DFT results

Calculations on an interstitial O2 molecule in amorphous In-Ga-Zn oxide (In:Ga:Zn = 1:1:2) (charge -2, as a peroxide ion, with O bonded to Ga at 1.92 Å, In at 2.39 Å, and O bonded to Zn at 2.00 Å, Zn at 2.05 Å, In at 2.40 Å) with r2SCAN (remark: a learned potential made the glass) yield a O-O bond length of 1.467 Å, a highest harmonic wavenumber of the defect's atoms, with the host held of 902 cm-1 and a mean Bader charge of that O of -0.71 e.